Relaxed structures from a DFT study of SiH3N(CH3)2 adsorbed on Si-terminated tetragonal MoSi2(112) precovered with 19.4 Mo per nm²

They can include metastable forms and reference structures, such as a clean host or a free molecule. Learned potentials proposed many of the starting structures, and made any amorphous part.

A slab (C2H9Mo48NSi61), relaxed in rev-vdW-DF2 with the first 48 atoms held:
121
Lattice="12.8556 0 0 -3.222 9.6417 0 0 0 27.5" pbc="T T F"
Si 3.178 3.18 6
Si 9.606 3.18 6
Si -0.039 6.394 6
Si 6.389 6.394 6
Si 3.172 9.608 6
Si 9.6 9.608 6
Si 5.609 2.397 6.673
Si 12.036 2.397 6.673
Si 2.392 5.611 6.673
Si 8.82 5.611 6.673
Si -0.825 8.825 6.673
Si 5.603 8.825 6.673
Mo 1.581 1.583 7.321
Mo 8.009 1.583 7.321
Mo 4.793 4.797 7.321
Mo 11.22 4.797 7.321
Mo 1.576 8.011 7.321
Mo 8.004 8.011 7.321
Si 3.982 0.769 7.968
Si 10.41 0.769 7.968
Si 0.765 3.983 7.968
Si 7.193 3.983 7.968
Si 3.977 7.197 7.968
Si 10.404 7.197 7.968
Si 3.196 3.199 8.641
Si 9.624 3.199 8.641
Si -0.02 6.413 8.641
Si 6.407 6.413 8.641
Si 3.191 9.627 8.641
Si 9.619 9.627 8.641
Mo 5.597 2.385 9.289
Mo 12.024 2.385 9.289
Mo 2.38 5.599 9.289
Mo 8.808 5.599 9.289
Mo -0.836 8.813 9.289
Mo 5.591 8.813 9.289
Si 1.57 1.571 9.937
Si 7.997 1.571 9.937
Si 4.781 4.785 9.937
Si 11.209 4.785 9.937
Si 1.564 7.999 9.937
Si 7.992 7.999 9.937
Si 4 0.787 10.609
Si 10.428 0.787 10.609
Si 0.784 4.001 10.609
Si 7.212 4.001 10.609
Si 3.995 7.215 10.609
Si 10.423 7.215 10.609
Mo 3.194 3.194 11.274
Mo 9.607 3.18 11.256
Mo -0.028 6.416 11.296
Mo 6.395 6.403 11.261
Mo 3.178 9.61 11.268
Mo 9.616 9.618 11.285
Si 5.594 2.372 11.932
Si 12.011 2.376 11.911
Si 2.385 5.605 11.932
Si 8.795 5.576 11.917
Si -0.841 8.818 11.95
Si 5.593 8.802 11.923
Si 8.024 1.573 12.548
Si 11.207 4.802 12.545
Si 1.586 1.615 12.573
Si 4.813 4.8 12.555
Si 1.58 8.036 12.589
Si 8.02 8.012 12.569
Mo 10.445 0.773 13.231
Mo 0.756 4.023 13.155
Mo 7.218 3.977 13.224
Mo 4.017 7.211 13.249
Mo 10.414 7.194 13.188
Mo 3.989 0.806 13.265
Si 3.225 3.223 13.932
Si -0.034 6.426 13.949
Si 6.445 6.41 13.885
Si 3.219 9.583 13.892
Si 12.849 0.007 13.984
Si 9.586 3.164 13.954
Si -0.8 2.447 14.53
Si 8.764 5.581 14.598
Si 5.629 2.33 14.712
Si 2.522 5.682 14.667
Si 5.619 8.707 14.7
Si -0.746 8.998 14.726
Mo 8.09 1.521 15.112
Mo 4.968 4.805 15.127
Mo 11.123 4.758 15.135
Mo 1.607 1.768 15.172
Mo 8.092 7.998 15.164
Mo 1.678 8.076 15.22
Mo 0.678 4.378 15.878
Mo -2.145 7.225 15.854
Mo 10.576 0.737 15.982
Mo 7.263 3.878 16.15
Mo 3.83 0.976 16.275
Mo 4.032 7.14 16.258
Mo 6.346 0.438 16.54
Mo 3.004 3.887 16.582
Mo 6.508 6.604 16.603
Mo -2.751 9.629 16.671
Mo 9.693 3.244 16.795
Mo -0.688 2.528 17.045
Mo 8.934 5.817 17.168
Mo -0.03 8.156 17.18
Mo 5.359 9.201 17.175
Mo 5.177 3.001 17.273
Mo 1.667 6.278 17.315
Mo -0.922 5.426 17.633
H 3.638 0.186 17.959
H 11.125 3.655 18.267
Si -2.323 7.518 18.35
H 9.01 6.785 18.753
H 7.832 8.687 18.866
N -2.957 9.189 18.914
H 2.201 0.269 19.432
C 8.541 9.225 19.509
H 11.432 0.631 19.602
C 1.169 0.327 19.794
H 0.859 1.387 19.794
H 8.55 8.759 20.511
H -2.102 9.585 20.828

A slab (C2H9Mo48NSi61), relaxed in rev-vdW-DF2 with the first 48 atoms held:
121
Lattice="12.8556 0 0 -3.222 9.6417 0 0 0 27.5" pbc="T T F"
Si 3.178 3.18 6
Si 9.606 3.18 6
Si -0.039 6.394 6
Si 6.389 6.394 6
Si 3.172 9.608 6
Si 9.6 9.608 6
Si 5.609 2.397 6.673
Si 12.036 2.397 6.673
Si 2.392 5.611 6.673
Si 8.82 5.611 6.673
Si -0.825 8.825 6.673
Si 5.603 8.825 6.673
Mo 1.581 1.583 7.321
Mo 8.009 1.583 7.321
Mo 4.793 4.797 7.321
Mo 11.22 4.797 7.321
Mo 1.576 8.011 7.321
Mo 8.004 8.011 7.321
Si 3.982 0.769 7.968
Si 10.41 0.769 7.968
Si 0.765 3.983 7.968
Si 7.193 3.983 7.968
Si 3.977 7.197 7.968
Si 10.404 7.197 7.968
Si 3.196 3.199 8.641
Si 9.624 3.199 8.641
Si -0.02 6.413 8.641
Si 6.407 6.413 8.641
Si 3.191 9.627 8.641
Si 9.619 9.627 8.641
Mo 5.597 2.385 9.289
Mo 12.024 2.385 9.289
Mo 2.38 5.599 9.289
Mo 8.808 5.599 9.289
Mo -0.836 8.813 9.289
Mo 5.591 8.813 9.289
Si 1.57 1.571 9.937
Si 7.997 1.571 9.937
Si 4.781 4.785 9.937
Si 11.209 4.785 9.937
Si 1.564 7.999 9.937
Si 7.992 7.999 9.937
Si 4 0.787 10.609
Si 10.428 0.787 10.609
Si 0.784 4.001 10.609
Si 7.212 4.001 10.609
Si 3.995 7.215 10.609
Si 10.423 7.215 10.609
Mo 3.187 3.19 11.268
Mo 9.613 3.197 11.285
Mo -0.028 6.397 11.275
Mo 6.396 6.407 11.269
Mo 3.173 9.607 11.266
Mo 9.613 9.62 11.266
Si 5.595 2.376 11.912
Si 12.026 2.387 11.929
Si 2.381 5.592 11.93
Si 8.796 5.601 11.932
Si -0.839 8.805 11.914
Si 5.581 8.807 11.911
Si 11.232 4.815 12.547
Si 1.593 1.582 12.555
Si 7.999 1.586 12.572
Si 4.811 4.8 12.577
Si 1.599 8.002 12.575
Si 7.998 8.033 12.566
Mo 4.01 0.776 13.197
Mo 10.412 0.82 13.179
Mo 7.214 3.999 13.207
Mo 4.005 7.199 13.231
Mo 10.405 7.228 13.245
Mo 0.806 3.988 13.253
Si 3.228 3.195 13.923
Si -0.001 6.405 13.917
Si 9.605 3.203 13.995
Si 6.409 6.425 13.983
Si 3.135 9.564 13.975
Si 9.633 9.637 13.952
Si 5.603 8.906 14.524
Si 5.624 2.405 14.569
Si -0.793 8.753 14.579
Si -0.751 2.471 14.667
Si 2.431 5.554 14.682
Si 8.856 5.72 14.681
Mo 1.724 1.57 15.125
Mo -1.574 4.898 15.115
Mo 7.959 8.19 15.141
Mo 7.942 1.561 15.156
Mo 4.884 4.769 15.208
Mo 1.571 7.934 15.195
Mo 10.385 1.041 15.943
Mo 4.076 0.769 15.982
Mo 7.394 4.03 15.961
Mo 4.307 7.193 16.018
Mo 0.911 3.873 16.214
Mo 10.275 7.426 16.167
Mo -0.091 0.718 16.597
Mo 3.379 3.387 16.641
Mo 7.094 6.426 16.644
Mo 3.237 9.616 16.729
Mo -0.103 6.293 16.757
Mo -0.821 8.858 17.088
Mo 11.472 3.198 17.187
Mo 9.521 5.132 17.185
Mo 2.309 6.119 17.164
Mo 5.642 9.063 17.238
Mo 5.846 2.408 17.269
Mo 9.041 2.657 17.611
Si 7.329 0.868 19.037
H 5.431 9.256 19.047
H 6.108 2.182 19.068
N 8.585 2.124 19.68
H 10.23 0.774 19.848
H 7.216 3.741 19.936
H 6.772 0.3 20.312
C 9.728 1.551 20.435
C 8.017 3.235 20.485
H 10.452 2.352 20.656
H 8.812 3.964 20.704
H 9.375 1.113 21.386
H 7.613 2.846 21.438

A slab (C2H9Mo48NSi61), relaxed in rev-vdW-DF2 with the first 48 atoms held:
121
Lattice="12.8556 0 0 -3.222 9.6417 0 0 0 27.5" pbc="T T F"
Si 3.178 3.18 6
Si 9.606 3.18 6
Si -0.039 6.394 6
Si 6.389 6.394 6
Si 3.172 9.608 6
Si 9.6 9.608 6
Si 5.609 2.397 6.673
Si 12.036 2.397 6.673
Si 2.392 5.611 6.673
Si 8.82 5.611 6.673
Si -0.825 8.825 6.673
Si 5.603 8.825 6.673
Mo 1.581 1.583 7.321
Mo 8.009 1.583 7.321
Mo 4.793 4.797 7.321
Mo 11.22 4.797 7.321
Mo 1.576 8.011 7.321
Mo 8.004 8.011 7.321
Si 3.982 0.769 7.968
Si 10.41 0.769 7.968
Si 0.765 3.983 7.968
Si 7.193 3.983 7.968
Si 3.977 7.197 7.968
Si 10.404 7.197 7.968
Si 3.196 3.199 8.641
Si 9.624 3.199 8.641
Si -0.02 6.413 8.641
Si 6.407 6.413 8.641
Si 3.191 9.627 8.641
Si 9.619 9.627 8.641
Mo 5.597 2.385 9.289
Mo 12.024 2.385 9.289
Mo 2.38 5.599 9.289
Mo 8.808 5.599 9.289
Mo -0.836 8.813 9.289
Mo 5.591 8.813 9.289
Si 1.57 1.571 9.937
Si 7.997 1.571 9.937
Si 4.781 4.785 9.937
Si 11.209 4.785 9.937
Si 1.564 7.999 9.937
Si 7.992 7.999 9.937
Si 4 0.787 10.609
Si 10.428 0.787 10.609
Si 0.784 4.001 10.609
Si 7.212 4.001 10.609
Si 3.995 7.215 10.609
Si 10.423 7.215 10.609
Mo 3.186 3.19 11.277
Mo 9.614 3.183 11.268
Mo -0.037 6.398 11.264
Mo 6.404 6.404 11.266
Mo 3.182 9.623 11.28
Mo 9.611 9.619 11.265
Si 5.584 2.384 11.948
Si 12.034 2.379 11.91
Si 2.37 5.596 11.913
Si 8.804 5.581 11.935
Si -0.85 8.804 11.937
Si 5.591 8.815 11.922
Si 8.027 8.008 12.544
Si 1.601 1.585 12.587
Si 8.017 1.6 12.566
Si 4.785 4.817 12.568
Si 11.231 4.798 12.553
Si 1.56 8.029 12.566
Mo 4.008 0.788 13.241
Mo 10.445 0.779 13.232
Mo 0.799 3.997 13.226
Mo 3.968 7.236 13.158
Mo 10.427 7.201 13.212
Mo 7.196 4.009 13.261
Si 6.406 0.015 13.944
Si 9.652 3.165 13.896
Si -0.073 6.412 13.943
Si 6.451 6.414 13.903
Si 9.637 9.625 13.916
Si 3.199 3.199 13.995
Si 12.048 2.363 14.587
Si 2.39 5.702 14.565
Si 5.731 8.88 14.641
Si 5.661 2.44 14.706
Si 8.834 5.52 14.713
Si -0.904 8.822 14.683
Mo -1.567 4.738 15.13
Mo 4.797 4.976 15.145
Mo 8.142 7.981 15.104
Mo 1.606 1.593 15.225
Mo 8.119 1.641 15.171
Mo 1.496 8.053 15.158
Mo 3.898 7.579 15.87
Mo 4.082 0.868 16.045
Mo 0.954 3.984 15.982
Mo 10.47 7.114 16.118
Mo 10.57 0.707 16.163
Mo 7.087 4.119 16.178
Mo 6.258 7.032 16.539
Mo 3.647 3.369 16.613
Mo 9.537 3.52 16.566
Mo 0.169 6.373 16.707
Mo -2.886 9.538 16.66
Mo 11.963 2.516 17.074
Mo 6.2 1.863 17.181
Mo 8.421 6.088 17.246
Mo 5.036 9.606 17.19
Mo 2.584 5.811 17.275
Mo -0.421 8.705 17.387
Mo 2.6 9.079 17.643
H 2.438 5.982 19.085
Si 1.1 7.168 19.087
H -0.141 8.444 19.161
N 2.305 8.468 19.731
H 4.031 7.211 19.76
H 4.082 0.346 20.119
H 0.548 6.562 20.348
C 3.519 7.939 20.4
H 4.209 8.772 20.612
C 1.723 9.516 20.603
H 5.705 0.646 20.799
H 3.247 7.451 21.355
H 1.401 9.076 21.564

A slab (C2H9Mo48NSi61), relaxed in rev-vdW-DF2 with the first 48 atoms held:
121
Lattice="12.8556 0 0 -3.222 9.6417 0 0 0 27.5" pbc="T T F"
Si 3.178 3.18 6
Si 9.606 3.18 6
Si -0.039 6.394 6
Si 6.389 6.394 6
Si 3.172 9.608 6
Si 9.6 9.608 6
Si 5.609 2.397 6.673
Si 12.036 2.397 6.673
Si 2.392 5.611 6.673
Si 8.82 5.611 6.673
Si -0.825 8.825 6.673
Si 5.603 8.825 6.673
Mo 1.581 1.583 7.321
Mo 8.009 1.583 7.321
Mo 4.793 4.797 7.321
Mo 11.22 4.797 7.321
Mo 1.576 8.011 7.321
Mo 8.004 8.011 7.321
Si 3.982 0.769 7.968
Si 10.41 0.769 7.968
Si 0.765 3.983 7.968
Si 7.193 3.983 7.968
Si 3.977 7.197 7.968
Si 10.404 7.197 7.968
Si 3.196 3.199 8.641
Si 9.624 3.199 8.641
Si -0.02 6.413 8.641
Si 6.407 6.413 8.641
Si 3.191 9.627 8.641
Si 9.619 9.627 8.641
Mo 5.597 2.385 9.289
Mo 12.024 2.385 9.289
Mo 2.38 5.599 9.289
Mo 8.808 5.599 9.289
Mo -0.836 8.813 9.289
Mo 5.591 8.813 9.289
Si 1.57 1.571 9.937
Si 7.997 1.571 9.937
Si 4.781 4.785 9.937
Si 11.209 4.785 9.937
Si 1.564 7.999 9.937
Si 7.992 7.999 9.937
Si 4 0.787 10.609
Si 10.428 0.787 10.609
Si 0.784 4.001 10.609
Si 7.212 4.001 10.609
Si 3.995 7.215 10.609
Si 10.423 7.215 10.609
Mo 3.193 3.193 11.274
Mo 9.607 3.182 11.259
Mo -0.031 6.415 11.296
Mo 6.395 6.4 11.26
Mo 3.181 9.609 11.265
Mo 9.615 9.618 11.282
Si 5.596 2.372 11.929
Si 12.014 2.378 11.911
Si 2.382 5.603 11.933
Si 8.796 5.579 11.916
Si -0.841 8.819 11.947
Si 5.592 8.8 11.924
Si 8.027 1.572 12.543
Si 1.585 1.612 12.57
Si 4.811 4.796 12.557
Si 11.21 4.804 12.559
Si 1.579 8.034 12.582
Si 8.018 8.013 12.567
Mo 10.447 0.773 13.233
Mo 0.757 4.025 13.162
Mo 7.222 3.975 13.224
Mo 4.01 7.205 13.249
Mo 10.417 7.201 13.195
Mo 3.996 0.809 13.257
Si 3.227 3.216 13.936
Si 9.594 3.172 13.941
Si 6.441 6.404 13.882
Si 3.223 9.587 13.891
Si 12.842 0.008 14.001
Si -0.037 6.42 13.972
Si -0.819 2.448 14.533
Si 8.768 5.575 14.59
Si 5.641 2.32 14.712
Si 2.503 5.673 14.669
Si 5.617 8.711 14.695
Si -0.752 9.004 14.692
Mo 8.102 1.512 15.101
Mo 4.96 4.806 15.127
Mo 1.589 1.764 15.161
Mo 11.123 4.765 15.176
Mo 8.079 7.98 15.157
Mo 1.683 8.076 15.202
Mo 0.689 4.315 15.886
Mo -2.188 7.276 15.854
Mo 10.611 0.716 16.006
Mo 7.242 3.859 16.147
Mo 3.83 1 16.251
Mo 4.028 7.139 16.255
Mo 6.332 0.44 16.56
Mo 3.002 3.884 16.586
Mo 6.483 6.618 16.596
Mo -2.713 9.626 16.699
Mo 9.668 3.25 16.766
Mo -0.751 2.546 17.049
Mo 8.899 5.79 17.148
Mo -0.01 8.174 17.129
Mo 5.343 9.241 17.167
Mo 5.181 2.995 17.293
Mo 1.672 6.283 17.302
Mo -0.85 5.629 17.691
H 3.695 0.19 17.929
Si -2.412 7.441 18.351
H 8.948 6.71 18.776
H 7.885 8.723 18.973
N -2.875 9.082 19.01
H -1.558 6.387 19.352
H -0.876 9.624 19.509
C 8.633 9.205 19.616
H 11.597 0.631 19.711
C 1.326 0.119 19.891
H 1.111 1.2 19.917
H 8.615 8.737 20.617
H -1.96 9.357 20.917

A slab (C2H9Mo48NSi61), relaxed in rev-vdW-DF2 with the first 48 atoms held:
121
Lattice="12.8556 0 0 -3.222 9.6417 0 0 0 27.5" pbc="T T F"
Si 3.178 3.18 6
Si 9.606 3.18 6
Si -0.039 6.394 6
Si 6.389 6.394 6
Si 3.172 9.608 6
Si 9.6 9.608 6
Si 5.609 2.397 6.673
Si 12.036 2.397 6.673
Si 2.392 5.611 6.673
Si 8.82 5.611 6.673
Si -0.825 8.825 6.673
Si 5.603 8.825 6.673
Mo 1.581 1.583 7.321
Mo 8.009 1.583 7.321
Mo 4.793 4.797 7.321
Mo 11.22 4.797 7.321
Mo 1.576 8.011 7.321
Mo 8.004 8.011 7.321
Si 3.982 0.769 7.968
Si 10.41 0.769 7.968
Si 0.765 3.983 7.968
Si 7.193 3.983 7.968
Si 3.977 7.197 7.968
Si 10.404 7.197 7.968
Si 3.196 3.199 8.641
Si 9.624 3.199 8.641
Si -0.02 6.413 8.641
Si 6.407 6.413 8.641
Si 3.191 9.627 8.641
Si 9.619 9.627 8.641
Mo 5.597 2.385 9.289
Mo 12.024 2.385 9.289
Mo 2.38 5.599 9.289
Mo 8.808 5.599 9.289
Mo -0.836 8.813 9.289
Mo 5.591 8.813 9.289
Si 1.57 1.571 9.937
Si 7.997 1.571 9.937
Si 4.781 4.785 9.937
Si 11.209 4.785 9.937
Si 1.564 7.999 9.937
Si 7.992 7.999 9.937
Si 4 0.787 10.609
Si 10.428 0.787 10.609
Si 0.784 4.001 10.609
Si 7.212 4.001 10.609
Si 3.995 7.215 10.609
Si 10.423 7.215 10.609
Mo 3.186 3.184 11.278
Mo 9.612 3.191 11.269
Mo -0.025 6.405 11.294
Mo 6.39 6.4 11.259
Mo 3.185 9.604 11.277
Mo 9.605 9.624 11.273
Si 5.6 2.374 11.89
Si 12.017 2.388 11.931
Si 2.372 5.589 11.936
Si 8.803 5.609 11.905
Si -0.844 8.813 11.94
Si 5.588 8.799 11.907
Si 8.008 8.024 12.532
Si 1.575 1.602 12.599
Si 8.029 1.569 12.569
Si 4.81 4.776 12.576
Si 11.215 4.819 12.564
Si 1.594 8.023 12.58
Mo 4.013 0.789 13.203
Mo 10.425 0.804 13.216
Mo 0.776 4.016 13.231
Mo 7.234 3.998 13.168
Mo 4.002 7.185 13.235
Mo 10.407 7.239 13.226
Si 9.572 3.172 13.945
Si 6.382 6.383 13.945
Si 3.207 9.57 13.944
Si 12.837 0 13.969
Si 3.185 3.202 13.955
Si -0.028 6.426 14.004
Si 5.818 2.374 14.474
Si 5.609 8.79 14.542
Si 8.782 5.712 14.57
Si 11.971 2.486 14.66
Si 2.515 5.599 14.688
Si -0.792 8.833 14.663
Mo 11.123 4.904 15.129
Mo 7.996 8.109 15.095
Mo 8.076 1.439 15.235
Mo 1.5 1.677 15.222
Mo 4.98 4.664 15.183
Mo 1.646 8.044 15.209
Mo 3.953 1.342 15.887
Mo 7.577 3.932 15.983
Mo 10.538 0.768 16.068
Mo 0.766 4.212 16.051
Mo 4.323 6.994 16.095
Mo 10.31 7.32 16.139
Mo 7.215 6.279 16.646
Mo 10.082 3.142 16.663
Mo 3.101 9.533 16.735
Mo 0.194 0.117 16.778
Mo 3.078 3.894 16.802
Mo -0.249 6.603 16.808
Mo 5.886 2.382 17.054
Mo 5.511 8.854 17.084
Mo -0.364 9.165 17.209
Mo 2.109 6.402 17.253
Mo -0.297 2.433 17.393
Mo 9.486 5.439 17.472
Si 1.863 1.44 18.733
H 3.242 0.325 18.772
H 4.735 1.703 18.769
N 3.019 2.982 18.873
H 0.506 2.543 19.001
H 5.081 3.506 19.124
C 4.396 2.639 19.286
H 1.498 4.293 19.593
C 2.506 3.964 19.871
H 3.179 4.838 19.901
H 1.702 1.146 20.207
H 4.452 2.388 20.362
H 2.475 3.508 20.878

A slab (Mo48Si60), relaxed in rev-vdW-DF2 with the first 48 atoms held:
108
Lattice="12.8556 0 0 -3.222 9.6417 0 0 0 27.5" pbc="T T F"
Si 3.178 3.18 6
Si 9.606 3.18 6
Si -0.039 6.394 6
Si 6.389 6.394 6
Si 3.172 9.608 6
Si 9.6 9.608 6
Si 5.609 2.397 6.673
Si 12.036 2.397 6.673
Si 2.392 5.611 6.673
Si 8.82 5.611 6.673
Si -0.825 8.825 6.673
Si 5.603 8.825 6.673
Mo 1.581 1.583 7.321
Mo 8.009 1.583 7.321
Mo 4.793 4.797 7.321
Mo 11.22 4.797 7.321
Mo 1.576 8.011 7.321
Mo 8.004 8.011 7.321
Si 3.982 0.769 7.968
Si 10.41 0.769 7.968
Si 0.765 3.983 7.968
Si 7.193 3.983 7.968
Si 3.977 7.197 7.968
Si 10.404 7.197 7.968
Si 3.196 3.199 8.641
Si 9.624 3.199 8.641
Si -0.02 6.413 8.641
Si 6.407 6.413 8.641
Si 3.191 9.627 8.641
Si 9.619 9.627 8.641
Mo 5.597 2.385 9.289
Mo 12.024 2.385 9.289
Mo 2.38 5.599 9.289
Mo 8.808 5.599 9.289
Mo -0.836 8.813 9.289
Mo 5.591 8.813 9.289
Si 1.57 1.571 9.937
Si 7.997 1.571 9.937
Si 4.781 4.785 9.937
Si 11.209 4.785 9.937
Si 1.564 7.999 9.937
Si 7.992 7.999 9.937
Si 4 0.787 10.609
Si 10.428 0.787 10.609
Si 0.784 4.001 10.609
Si 7.212 4.001 10.609
Si 3.995 7.215 10.609
Si 10.423 7.215 10.609
Mo 3.188 3.193 11.277
Mo 9.612 3.183 11.269
Mo -0.037 6.394 11.26
Mo 6.408 6.409 11.27
Mo 3.186 9.628 11.288
Mo 9.61 9.615 11.264
Si 5.585 2.395 11.94
Si 12.03 2.374 11.925
Si 2.365 5.587 11.917
Si 8.806 5.582 11.931
Si -0.849 8.791 11.919
Si 5.596 8.817 11.933
Si 11.238 4.787 12.547
Si 1.567 8.02 12.531
Si 1.603 1.587 12.568
Si 8.014 1.608 12.579
Si 4.783 4.83 12.571
Si 8.036 8.011 12.556
Mo 4.001 0.777 13.199
Mo 10.456 0.784 13.246
Mo 0.797 3.98 13.244
Mo 3.968 7.234 13.154
Mo 10.43 7.182 13.229
Mo 7.181 4.029 13.26
Si 9.652 3.149 13.91
Si 6.448 6.452 13.91
Si -3.196 9.619 13.899
Si 3.166 9.632 13.938
Si 3.191 3.223 14.004
Si -0.05 6.366 13.961
Si 2.387 5.667 14.554
Si -0.857 8.781 14.573
Si 12.065 2.286 14.71
Si 5.672 2.505 14.668
Si 8.83 5.508 14.716
Si 5.785 8.909 14.661
Mo -1.552 4.711 15.105
Mo 1.483 7.992 15.109
Mo 8.19 8.016 15.14
Mo 1.687 1.531 15.172
Mo 8.086 1.631 15.181
Mo 4.804 5.045 15.155
Mo 4.233 0.819 15.936
Mo 3.913 7.738 15.879
Mo 0.949 3.87 16.077
Mo 10.446 7.04 16.135
Mo 7.003 4.175 16.203
Mo 10.497 0.748 16.268
Mo 0.069 0.203 16.613
Mo 3.873 3.212 16.587
Mo 9.439 3.624 16.593
Mo 6.2 7.098 16.575
Mo 0.061 6.275 16.853
Mo 2.439 5.93 17.07
Mo -0.685 8.812 17.076
Mo 6.297 1.869 17.209
Mo 11.729 2.88 17.178
Mo 8.011 0.043 17.272
Mo 8.355 6.181 17.278
Mo 2.008 8.612 17.584
